BaNi4O8 in R-3m, Mg substituting for Ni (site 2 of 2), 1 in 8; r2SCAN+rVV10; density of states within about 0.4 eV of the Fermi level: 0.279 states/eV per atom; spin polarisation near the Fermi level: 30.43 %; net spin moment of the cell: 1.976 μB
Pt₄Pd₃Sb in C2/m, monoclinic, lead incorporated on the antimony sublattice (Pb_Sb), 1 of 4 replaced; optB88-vdW (remark: doubtful: the k-mesh, or the interpolation on it, may be too coarse); density of states within about 0.4 eV of the Fermi level: 1.028 states/eV per atom
Mg₆InAl in P4/mmm, tetragonal, silver incorporated on the magnesium sublattice (Ag_Mg) (next to 2 Al, 2 In and 8 Mg), doped with 8.33% silver; rMS-RPBEl; density of states within about 0.4 eV of the Fermi level: 0.420 states/eV per atom
NbW₂MoS₈ in Pm, monoclinic; HLE17; density of states within about 0.4 eV of the Fermi level: 0.323 states/eV per atom
Ca₂AgAl₇ in P4mm, tetragonal, neutral vacancy on the aluminum sublattice (V_Al) (site 3 of 5), supercell size: 40 atoms; r2SCAN; density of states within about 0.4 eV of the Fermi level: 0.273 states/eV per atom
TaIrSi in Pnma, orthorhombic, zirconium incorporated on the tantalum sublattice (Zr_Ta), 1 of 8 replaced; r2SCAN+SOC; density of states within about 0.4 eV of the Fermi level: 0.320 states/eV per atom
Sc₂HfN₃ in P-3m1, trigonal, carbon incorporated on the nitrogen sublattice (C_N) (next to 3 Hf and 3 Sc), 1 of 12 replaced; r2SCAN; density of states within about 0.4 eV of the Fermi level: 0.154 states/eV per atom
NbWGeSi₃ in P4mm, tetragonal; PBEsol; density of states within about 0.4 eV of the Fermi level: 0.255 states/eV per atom
CaC6 in P63/mmc, B substituting for C, 8.33% B; LDA; density of states within about 0.4 eV of the Fermi level: 0.206 states/eV per atom
CoNi₂Au₆Ga₆ in R3, rhombohedral; r2SCAN; density of states within about 0.4 eV of the Fermi level: 0.466 states/eV per atom; energy of mixing from CoAu2Ga2 and NiAu2Ga2 in the P3m1 structure: 13.21 meV/atom
Si₁₁C in P3m1, trigonal, boron incorporated on the carbon sublattice (B_C), 1 of 4 replaced; LDA; density of states within about 0.4 eV of the Fermi level: 0.086 states/eV per atom
SrPdP in P2₁3, cubic, cobalt incorporated on the palladium sublattice (Co_Pd), 1 of 8 replaced; r2SCAN+rVV10; density of states within about 0.4 eV of the Fermi level: 0.388 states/eV per atom